Ta3WCo2 (Fmm2) was studied in r2SCAN+rVV10, where its formation enthalpy equals -0.13 eV/atom.
Within GGA-PBEsol, K2La2SSe3 (P3m1, No. 156) is found to have a formation enthalpy of -1.82 eV/atom.
Within GGA-PBEsol, ordered W0.5Mo0.5C (Pmm2, No. 25) is found to have a formation enthalpy of -0.24 eV/atom.
Within OFR2, AuGeAs (R3m, No. 160) is found to have a formation enthalpy of 0.01 eV/atom.
Pb2SnF8 (C2/m) was studied in LDA, where its formation enthalpy equals -2.61 eV/atom.
Within HSE, Ba3S2Se (P-3m1, No. 164) is found to have a formation enthalpy of -2.30 eV/atom.
Within MACE-MPA-0 (machine-learned potential), Ag2HgSnS2Se2 (C2) is found to have a formation enthalpy of -0.24 eV/atom.
ordered Ba0.75Sr0.25Sn2 (Pmn2_1, No. 31) was studied in r²SCAN, where its formation enthalpy equals -0.63 eV/atom.
Within vdW-DF3-opt2, Li3SbSeS3 (Cm, No. 8) is found to have a formation enthalpy of -0.91 eV/atom.
Within PBEsol+D3(BJ), Na6OTe2 (P-3m1) (remark: doubtful: it includes the strain energy of another functional's geometry) is found to have a formation enthalpy of -1.06 eV/atom.
ZnCu6Si (P-6m2, No. 187) was studied in HSE (remark: doubtful: it includes the strain energy of another functional's geometry), where its formation enthalpy equals -0.06 eV/atom.
Sc3Rh2In3 (P-62m, No. 189) was studied in r²SCAN, where its formation enthalpy equals -0.77 eV/atom.